DFT results

| formula | system | method | Q_Bader(Ta), mean [e] | Q_Bader(Hf), mean [e] | Q_Bader(Zr), mean [e] | Q_Bader(Sr), mean [e] | Q_Bader(O), mean [e] |
|---|---|---|---|---|---|---|---|
| polar orthorhombic Hf0.5Zr0.5O2 (space group Pca2_1) with 3.12% of the cations replaced by Sr and 6.25% by Ta | unstressed, disorder represented by a single Zr15Hf14Ta2SrO64 quasirandom cell | r²SCAN+rVV10 | 3.04 | 2.73 | 2.69 | 1.59 | -1.35 |